Simulation summary

COOH adsorbed on Mo(321) precovered with 1.2 C6H6 per nm², 1.67 nm² cell / RPBE//rev-vdW-DF2 (remark: the same calculation in rev-vdW-DF2 missed its lab check on clean surfaces; the clean surface's cell may differ in width) / coverage-induced change in adsorption energy from the clean surface (positive if weaker): 0.08 eV
CH₂ adsorbed on the (0001) face of ruthenium with an existing adlayer of 2.5 acac/nm², 1.59 nm² cell, acac: acetylacetonate / optB88-vdW//rev-vdW-DF2 (remark: the same calculation in rev-vdW-DF2 missed its lab check on clean surfaces; the clean surface's cell may differ in width) / coverage-induced change in adsorption energy from the clean surface (positive if weaker): 0.20 eV
CH₃CH₂O adsorbed on the (111) face of rhodium after preadsorption of 1.9 C5H4CH3 groups per nm², slab cell with a surface area of 1.57 nm² / RPBE//rev-vdW-DF2 (remark: the same calculation in rev-vdW-DF2 missed its lab check on clean surfaces; the clean surface's cell may differ in width) / coverage-induced change in adsorption energy from the clean surface (positive if weaker): 0.38 eV
H₂O₂ adsorbed on Ir(111) precovered with 1.9 hfac per nm², 1.61 nm² cell, hfac: hexafluoroacetylacetonate / r2SCAN+rVV10//rev-vdW-DF2 (remark: the same calculation in rev-vdW-DF2 missed its lab check on clean surfaces; an adsorbed state may be short-lived; the clean surface's cell may differ in width) / coverage-induced change in adsorption energy from the clean surface (positive if weaker): -0.37 eV
Ni(CH3CH(CH3)NCHCHNC(CH3)CH3)(iPr-dad) adsorbed on Ni/Si-terminated NiSi(111) precovered with 13.0 Si per nm², 1.54 nm² cell, iPr-dad: 1,4-diisopropyl-1,4-diazabutadiene / r2SCAN+rVV10//rev-vdW-DF2 (remark: the same calculation in rev-vdW-DF2 missed its lab check on clean surfaces; the surface itself rearranges; the search may have missed a lower arrangement of the layer; the clean surface was searched harder than the layer) / coverage-induced change in adsorption energy from the clean surface (positive if weaker): 1.67 eV
MoBr₄ adsorbed on Si-terminated tetragonal MoSi₂(112) precovered with 6.5 CH₃ per nm², slab cell with a surface area of 1.24 nm² / optB88-vdW//rev-vdW-DF2 (remark: the same calculation in rev-vdW-DF2 missed its lab check on clean surfaces; the surface itself rearranges; the layer rearranges into a higher form than its reference, and a lower one may exist; an adsorbed state may be short-lived; it may split as it lands; the layer has a lower arrangement that the search missed; may include a further rebuilding of the surface; it binds differently on the clean surface) / coverage-induced change in adsorption energy from the clean surface (positive if weaker): 2.62 eV
Al(CH3)3 adsorbed on Al-terminated θ-CuAl2(001) precovered with 1.1 iPr-amd per nm², 1.83 nm² cell, iPr-amd: N,N'-diisopropylacetamidinate / r2SCAN+rVV10//rev-vdW-DF2 (remark: the same calculation in rev-vdW-DF2 missed its lab check on clean surfaces; the clean surface's cell may differ in width) / coverage-induced change in adsorption energy from the clean surface (positive if weaker): -0.01 eV